DFT results

The reaction O-TaCl3(OH)* + H2O → O-TaCl2(OH)2* + HCl (co-reactant's ligand exchange; following O-H* + TaCl5 → O-TaCl4* + HCl and then O-TaCl4* + H2O → O-TaCl3(OH)* + HCl; the grafted Ta is bonded to one O and one OH of the surface) on OH-terminated α-cristobalite SiO2(101) with 4.9 OH nm⁻² as single silanols (simulation box cross-sectional area: 1.63 nm2) was studied in r2SCAN+rVV10 (remark: includes a rearrangement of the surface), where its zero-point correction to the adsorption energy before reaction equals 0.14 eV.
Within r2SCAN+rVV10, the etch step (*Ge)(*GeH)2Ge• + HCl(g) → (*Ge)(*GeH)2GeCl + H(g) (the dangling bond taking Cl from HCl) on Ge(110), with one H on each top Ge atom (1.36 nm² cell) is found to have a zero-point correction to the adsorption energy before reaction of 0.02 eV and a zero-point correction to the reaction energy (from the separated reactants to the separated products) of -0.15 eV.
Within r2SCAN+rVV10, the reaction Zr(NMe2)4 → Zr(NMe2)3* + NMe2* (dissociative adsorption) on bare anatase TiO2(101) (simulation box cross-sectional area: 1.16 nm2) is found to have a zero-point correction to the adsorption energy before reaction of 0.03 eV and a zero-point correction to the reaction energy (from the separated reactants to the product) of 0.03 eV.
The reaction O-H* + ZrBr4 → O-ZrBr3* + HBr (first ligand exchange) on hydroxylated α-Al2O3(0001), with 15.3 bridging OH per nm² (simulation box cross-sectional area: 1.37 nm2) was studied in r2SCAN+rVV10, where its zero-point correction to the adsorption energy before reaction equals 0.02 eV and its zero-point correction to the reaction energy (from the separated reactants to the separated products) equals -0.15 eV.
The reaction H2(g) + Cl* → H* + HCl(g) (exchange with a surface group; the molecule's H atom bonds to the surface group's Cl atom, and the rest of the molecule stays on the surface) at a surface Al atom on otherwise adsorbate-free AlN(10-10) surface (H adsorbed on a neighbouring N atom, 1.23 nm² slab cell) was studied in r2SCAN+rVV10, where its zero-point correction to the adsorption energy before reaction equals 0.14 eV and its zero-point correction to the reaction energy (from the separated reactants to the separated products) equals 0.05 eV.
The reaction BH3(g) → BH2* + H* (dissociative adsorption) at two neighbouring top atoms (bare C and bare C) on otherwise H-covered 4H-SiC(000-1) (0.98 nm² cell) was studied in r2SCAN+rVV10 (remark: its electronic state is in doubt), where its zero-point correction to the adsorption energy before reaction equals 0.07 eV.
The reaction MeOH → OMe* + H* (dissociative adsorption) on GaN(10-10) clean surface (slab model with a 0.99 nm² lateral cell) was studied in r2SCAN+rVV10, where its zero-point correction to the adsorption energy before reaction equals 0.08 eV and its zero-point correction to the reaction energy (from the separated reactants to the product) equals 0.04 eV.
The ligand transfer Cl* + Sn(acac)2 → acac* + SnCl(acac), which hands acac to a top Cu atom (originally bonded to 3 Cl) on CuCl surface with (110) orientation (periodic surface cell, 1.60 nm² in area) was studied in r2SCAN+rVV10 (remark: the whole slab distorted, so it may not be the real surface), where its zero-point correction to the adsorption energy before reaction equals 0.02 eV.
Within r2SCAN+rVV10, the etch step (*N)2SiF2 + HCl(g) → (*N)SiClF2 + *NH (HCl breaking the Si-N back bond; once the site has reacted with 1 HF; the site also has a dative bond to *NH2) on β-Si3N4(0001) with 6.0 OH and 6.0 NH per nm² (1.50 nm² cell) (remark: a proton is already shared or passed in the adsorbed state; other bonds change too; the surface is metastable, as it has a lower form) is found to have a zero-point correction to the adsorption energy before reaction of 0.14 eV.
The etch step (*Si)SiF3 + F2(g) → *SiF + SiF4(g) (F2 breaking the last Si-Si back bond; once the site has reacted with 2 F2) on Si0.5Ge0.5(100)-(2×1), with one F on each dimer atom (initial coordination shell of one Si at the site: 3 F at 1.56, 1.59 and 1.60 Å, 1 Si at 2.34 Å, supercell area 1.22 nm²) was studied in r2SCAN+rVV10 (remark: one random arrangement of the alloy), where its zero-point correction to the adsorption energy before reaction equals 0.03 eV.
Within r2SCAN+rVV10, the ligand transfer Cl* + Sn(acac)2 → acac* + SnCl(acac), which hands acac to a top Zn atom (originally bonded to 4 Cl) on δ-ZnCl2(100) (1.82 nm² cell) is found to have a zero-point correction to the adsorption energy before reaction of 0 eV.
The etch step (*Si)(*SiH)SiI2 + I(g) → (*SiH)SiI3 + *Si• (I• breaking the Si-Si back bond; once the site has reacted with 1 HI) on Si(110), with one H on each top Si atom (1.25 nm² cell) was studied in r2SCAN+rVV10 (remark: without the halogen atom's spin-orbit coupling), where its zero-point correction to the adsorption energy before reaction equals 0.01 eV and its zero-point correction to the reaction energy (from the separated reactants to the product) equals 0.03 eV.
Within r2SCAN+rVV10, the reaction Ru(EtCp)2 → Ru(EtCp)* + EtCp* (dissociative adsorption) on Ir(111)-(2×2)-O, 0.25 ML in fcc hollows (slab model with a 1.02 nm² lateral cell) is found to have a zero-point correction to the adsorption energy before reaction of -0.09 eV and a zero-point correction to the reaction energy (from the separated reactants to the product) of -0.06 eV.
The reaction Ti(OiPr)4 → Ti(OiPr)3* + OiPr* (dissociative adsorption) on bare TiN(100) (1.16 nm² cell) was studied in r2SCAN+rVV10, where its zero-point correction to the adsorption energy before reaction equals 0.01 eV.
The reaction CoCp2 → Co(C5H5)* + C5H5* (dissociative adsorption) on clean Co(0001) (slab model with a 0.84 nm² lateral cell) was studied in r2SCAN+rVV10, where its zero-point correction to the adsorption energy before reaction equals 0.00 eV and its zero-point correction to the reaction energy (from the separated reactants to the product) equals -0.05 eV.
The reaction Si2Cl6 → SiCl3* + SiCl3* (dissociative adsorption; SiCl3 = trichlorosilyl) on bare RuO2(110) (1.18 nm² cell) was studied in r2SCAN+rVV10 (remark: r2SCAN+rVV10's magnetism here may be an artefact), where its zero-point correction to the adsorption energy before reaction equals 0.04 eV and its zero-point correction to the reaction energy (from the separated reactants to the product) equals 0.03 eV.
The reaction AsH3(g) + Cl* → AsH2* + HCl(g) (exchange with a surface group; the molecule's H atom bonds to the surface group's Cl atom, and the rest of the molecule stays on the surface) at a surface In atom on otherwise clean InP(111)A 2×2 surface (H adsorbed on a neighbouring P atom, 1.80 nm² slab cell) was studied in r2SCAN+rVV10, where its zero-point correction to the adsorption energy before reaction equals 0.05 eV and its zero-point correction to the reaction energy (from the separated reactants to the separated products) equals -0.03 eV.
Within r2SCAN+rVV10, the reaction GaCl3(g) + H* → GaCl2* + HCl(g) (exchange with a surface group; the molecule's Cl atom bonds to the surface group's H atom, and the rest of the molecule stays on the surface) at a surface In atom on InN(0001) surface with hydrogen adatoms (three-quarters of the surface atoms H-terminated, A = 1.30 nm² per cell) is found to have a zero-point correction to the adsorption energy before reaction of 0.04 eV and a zero-point correction to the reaction energy (from the separated reactants to the separated products) of 0.01 eV.
The ligand transfer O* + TiF4 → O-TiF3* + F*, which hands F to a top Ga atom (originally bonded to 3 O) on bare β-Ga2O3(010) (1.37 nm² cell) was studied in r2SCAN+rVV10 (remark: the surface is metastable, as it has a lower form), where its zero-point correction to the adsorption energy before reaction equals 0.05 eV and its zero-point correction to the reaction energy (from the separated reactants to the product) equals 0.05 eV.
The reaction O-Hf(NEtMe)3* + O → O-HfO(NEtMe)2* + NEtMe (ligand's substitution by a radical; following O-H* + Hf(NEtMe)4 → O-Hf(NEtMe)3* + HNEtMe; the grafted Hf is bonded to two O of the surface) on monoclinic HfO2(-111) with hydroxyl coverages of 2.3 OH/nm² (terminal) and 2.3 OH/nm² (bridging) (slab model with a 1.31 nm² lateral cell) was studied in r2SCAN+rVV10 (remark: an electron probably moves on adsorption; its electronic state is in doubt; the surface has already gained unpaired spins), where its zero-point correction to the adsorption energy before reaction equals 0.01 eV.